Calculated properties

mBJ gives Cu2MnSiSSe3 in Cm, No. 8 an onset of strong absorption (10 per μm) of 2.170 eV, a reflectance at 589 nm of 28.95 %, a refractive index at 589 nm of 3.284, an extinction coefficient at 589 nm of 0.369, a refractive index at 193 nm of 2.301 and an extinction coefficient at 193 nm of 1.418.
HSE gives ordered Ga0.4Al0.6P in Cm, No. 8 (uniaxial strain ε = -0.75% along [100]) an onset of strong absorption (10 per μm) of 3.862 eV, a reflectance at 589 nm of 24.95 %, a refractive index at 589 nm of 2.996, an extinction coefficient at 589 nm of 0.000, a refractive index at 193 nm of 2.270 and an extinction coefficient at 193 nm of 3.078.
mBJ predicts that Ga4Al4P5As3 in Pmm2, No. 25 (under 8 GPa) has an onset of strong absorption (10 per μm) of 3.646 eV, a reflectance at 589 nm of 25.47 %, a refractive index at 589 nm of 3.038, an extinction coefficient at 589 nm of 0.001 and a refractive index at 193 nm of 2.000.
mTASK gives Pb2SnTi3O9 in Cmmm, No. 65 an onset of strong absorption (10 per μm) of 3.618 eV, a reflectance at 589 nm of 20.68 %, a refractive index at 589 nm of 2.668, an extinction coefficient at 589 nm of 0.000, a refractive index at 193 nm of 2.428 and an extinction coefficient at 193 nm of 1.563.
HSE gives HfPtS3Te in P3m1, No. 156 (uniaxial strain ε = +1.5% along [0001]) an onset of strong absorption (10 per μm) of 1.757 eV, a reflectance at 589 nm of 40.64 %, a refractive index at 589 nm of 3.786, an extinction coefficient at 589 nm of 1.615, a refractive index at 193 nm of 2.558 and an extinction coefficient at 193 nm of 1.897.
r²SCAN predicts that AgYS2O8 in C2/m has an onset of strong absorption (10 per μm) of 6.349 eV, a reflectance at 589 nm of 6.263 %, a refractive index at 589 nm of 1.668, an extinction coefficient at 589 nm of 0.000, a refractive index at 193 nm of 2.053 and an extinction coefficient at 193 nm of 0.174.
evGW0@r²SCAN gives Rb2InBiI6 in Fm-3m, No. 225 an onset of strong absorption (10 per μm) of 1.857 eV, a reflectance at 589 nm of 32.72 %, a refractive index at 589 nm of 3.339, an extinction coefficient at 589 nm of 1.013, a refractive index at 193 nm of 1.706 and an extinction coefficient at 193 nm of 0.430.
GGA-PBEsol gives thortveitite-type Mg2As2O7 an onset of strong absorption (10 per μm) of 4.490 eV, a reflectance at 589 nm of 9.777 %, a refractive index at 589 nm of 1.910, an extinction coefficient at 589 nm of 0.000, a refractive index at 193 nm of 1.936 and an extinction coefficient at 193 nm of 0.431.
r²SCAN-L gives Au2HgSiSSe3 in Cm, No. 8 an onset of strong absorption (10 per μm) of 1.940 eV, a reflectance at 589 nm of 35.69 %, a refractive index at 589 nm of 3.776, an extinction coefficient at 589 nm of 0.822, a refractive index at 193 nm of 1.769 and an extinction coefficient at 193 nm of 1.720.
LC-ωPBE predicts that Ba2P2O7 in C2/m has an onset of strong absorption (10 per μm) of 13.14 eV, a reflectance at 589 nm of 3.499 %, a refractive index at 589 nm of 1.460, an extinction coefficient at 589 nm of 0.000, a refractive index at 193 nm of 1.502 and an extinction coefficient at 193 nm of 0.000.
GGA-PBEsol predicts that MgGeP2 in I-42d, No. 122 (+2% equibiaxial strain in (001)) has an onset of strong absorption (10 per μm) of 2.088 eV, a reflectance at 589 nm of 40.62 %, a refractive index at 589 nm of 4.450, an extinction coefficient at 589 nm of 0.523, a refractive index at 193 nm of 1.397 and an extinction coefficient at 193 nm of 2.546.
TPSSh gives MnSe in P-3m1, No. 164 an onset of strong absorption (10 per μm) of 2.908 eV, a reflectance at 589 nm of 21.77 %, a refractive index at 589 nm of 2.749, an extinction coefficient at 589 nm of 0.000, a refractive index at 193 nm of 2.198 and an extinction coefficient at 193 nm of 1.176. Experimentally, MnSe (Fm-3m) has a refractive index of 2.83 (long-wavelength limit, n infinity).
HSE gives TeO3 in P6322, No. 182 an onset of strong absorption (10 per μm) of 4.161 eV, a reflectance at 589 nm of 15.73 %, a refractive index at 589 nm of 2.313, an extinction coefficient at 589 nm of 0.055, a refractive index at 193 nm of 2.027 and an extinction coefficient at 193 nm of 0.429.
HSE gives BaSc4O7 in Pmmn an onset of strong absorption (10 per μm) of 6.239 eV, a reflectance at 589 nm of 9.638 %, a refractive index at 589 nm of 1.901, an extinction coefficient at 589 nm of 0.000, a refractive index at 193 nm of 2.744 and an extinction coefficient at 193 nm of 0.398.
r²SCAN predicts that ScAl6GaN8 in P3m1 (+2.4% uniaxial strain along [0001]) has an onset of strong absorption (10 per μm) of 4.242 eV, a reflectance at 589 nm of 14.64 %, a refractive index at 589 nm of 2.239, an extinction coefficient at 589 nm of 0.000, a refractive index at 193 nm of 2.688 and an extinction coefficient at 193 nm of 0.741.
TASK gives MgZn5S4Te2 in R3, No. 146 an onset of strong absorption (10 per μm) of 4.382 eV, a reflectance at 589 nm of 15.79 %, a refractive index at 589 nm of 2.318, an extinction coefficient at 589 nm of 0.000, a refractive index at 193 nm of 2.768 and an extinction coefficient at 193 nm of 1.380.
LDA gives CaSnN2 in P4/nmm, No. 129 an onset of strong absorption (10 per μm) of 2.306 eV, a reflectance at 589 nm of 25.73 %, a refractive index at 589 nm of 3.022, an extinction coefficient at 589 nm of 0.317, a refractive index at 193 nm of 2.298 and an extinction coefficient at 193 nm of 1.574.
r²SCAN gives ordered Al0.75Ga0.25O in C2, No. 5 (+2% equibiaxial strain in (001)) an onset of strong absorption (10 per μm) of 3.059 eV, a reflectance at 589 nm of 13.60 %, a refractive index at 589 nm of 2.169, an extinction coefficient at 589 nm of 0.000, a refractive index at 193 nm of 1.914 and an extinction coefficient at 193 nm of 0.726.
HSE gives Hf2ZrSiO8 in P-42m, No. 111 an onset of strong absorption (10 per μm) of 6.998 eV, a reflectance at 589 nm of 11.21 %, a refractive index at 589 nm of 2.007, an extinction coefficient at 589 nm of 0.000 and a refractive index at 193 nm of 2.430.
DD-PBE0 gives chalcopyrite MgSiP2 in I-42d, No. 122 (+1% strain along [100], no Poisson relaxation) an onset of strong absorption (10 per μm) of 3.347 eV, a reflectance at 589 nm of 25.56 %, a refractive index at 589 nm of 3.045, an extinction coefficient at 589 nm of 0.000, a refractive index at 193 nm of 1.893 and an extinction coefficient at 193 nm of 2.636.
LAK predicts that InNbO4 in P2/c, No. 13 (uniaxial strain ε = +1.5% along [010]) has an onset of strong absorption (10 per μm) of 4.079 eV, a reflectance at 589 nm of 15.70 %, a refractive index at 589 nm of 2.313, an extinction coefficient at 589 nm of 0.000, a refractive index at 193 nm of 1.870 and an extinction coefficient at 193 nm of 1.158.
rev-vdW-DF2 gives VNO5 in P4/nmm an onset of strong absorption (10 per μm) of 1.755 eV, a reflectance at 589 nm of 23.23 %, a refractive index at 589 nm of 2.744, an extinction coefficient at 589 nm of 0.529, a refractive index at 193 nm of 1.306 and an extinction coefficient at 193 nm of 1.206.
HSE gives SrBi2PbO6 in R3, No. 146 an onset of strong absorption (10 per μm) of 3.131 eV, a reflectance at 589 nm of 17.00 %, a refractive index at 589 nm of 2.403, an extinction coefficient at 589 nm of 0.000, a refractive index at 193 nm of 2.509 and an extinction coefficient at 193 nm of 1.493.
M05 predicts that Au2CdSiSe4 in Pmn21, No. 31 has an onset of strong absorption (10 per μm) of 3.842 eV, a reflectance at 589 nm of 20.73 %, a refractive index at 589 nm of 2.672, an extinction coefficient at 589 nm of 0.000, a refractive index at 193 nm of 2.314 and an extinction coefficient at 193 nm of 1.919.
r²SCAN gives SrAl2PtO6 in R-3 an onset of strong absorption (10 per μm) of 4.526 eV, a reflectance at 589 nm of 11.75 %, a refractive index at 589 nm of 2.043, an extinction coefficient at 589 nm of 0.000, a refractive index at 193 nm of 1.154 and an extinction coefficient at 193 nm of 1.594.
rev-vdW-DF2 gives VNbO5 in P4/nmm an onset of strong absorption (10 per μm) of 2.478 eV, a reflectance at 589 nm of 24.50 %, a refractive index at 589 nm of 2.953, an extinction coefficient at 589 nm of 0.135, a refractive index at 193 nm of 1.976 and an extinction coefficient at 193 nm of 1.409.
HSE predicts that Bi6O8Se in R-3, No. 148 has an onset of strong absorption (10 per μm) of 3.288 eV, a reflectance at 589 nm of 20.59 %, a refractive index at 589 nm of 2.662, an extinction coefficient at 589 nm of 0.000, a refractive index at 193 nm of 1.931 and an extinction coefficient at 193 nm of 1.647.
r²SCAN predicts that CuAlSe2 in Cm (on the lattice of CuAlS2) has an onset of strong absorption (10 per μm) of 2.583 eV, a reflectance at 589 nm of 26.74 %, a refractive index at 589 nm of 3.125, an extinction coefficient at 589 nm of 0.213, a refractive index at 193 nm of 2.740 and an extinction coefficient at 193 nm of 2.300. Experiment gives unstrained CuAlSe2 (chalcopyrite, I-42d) a refractive index of 2.6.
HSE gives K2MgCl2I2 in I4/mmm (at 0.5 GPa) an onset of strong absorption (10 per μm) of 6.026 eV, a reflectance at 589 nm of 7.916 %, a refractive index at 589 nm of 1.783, an extinction coefficient at 589 nm of 0.000, a refractive index at 193 nm of 2.367 and an extinction coefficient at 193 nm of 0.223.
HSE predicts that BiF3 in P63/mmc has an onset of strong absorption (10 per μm) of 6.806 eV, a reflectance at 589 nm of 8.252 %, a refractive index at 589 nm of 1.806, an extinction coefficient at 589 nm of 0.000, a refractive index at 193 nm of 2.394 and an extinction coefficient at 193 nm of 0.000. Experimentally, BiF3 (phase not stated) has a refractive index of 1.74 (at 589 nm).
DD-RSH-CAM predicts that HgBrI in Cmc21, No. 36 (under 2 GPa) has an onset of strong absorption (10 per μm) of 3.920 eV, a reflectance at 589 nm of 16.04 %, a refractive index at 589 nm of 2.336, an extinction coefficient at 589 nm of 0.000, a refractive index at 193 nm of 2.798 and an extinction coefficient at 193 nm of 1.302.
r²SCAN+D3(BJ) predicts that V2S5 in Pmmn, No. 59 has an onset of strong absorption (10 per μm) of 0.992 eV, a reflectance at 589 nm of 34.47 %, a refractive index at 589 nm of 3.535, an extinction coefficient at 589 nm of 1.006, a refractive index at 193 nm of 0.949 and an extinction coefficient at 193 nm of 1.175.